Calculated properties

Compound	Theory	Stretched Rh-C bond length in the TS geometry (bond breaking) [angstrom]	ν‡ (magnitude of the imaginary frequency, fixed slab) [cm^-1]	net charge on the adsorbate at the saddle point (Bader partitioning) [e]	ΔZPE‡ (forward) [eV]
the reaction Rh(CH2CHCHCH)* → Rh* + CH2CHCHCH* on Rh(100)	rev-vdW-DF2	3.21	119	-0.37	-0.01